Simulation summary

Within hybrid DFT (HSE06), hexagonal LiF (space group P6_3/mmc) is found to have a computed band-gap energy of 11.53 eV. In experiments on LiF (Fm-3m), the band gap is 14.2 eV. Within DFT (r2SCAN), triclinic (H3O)H2SO4(HSO4)·H2O (space group P1) is found to have a D_calc of 1.83 g/cm3, a formation energy ΔEcp relative to the most competing phases of 27 meV per atom and an E_coh of 3.80 eV/atom.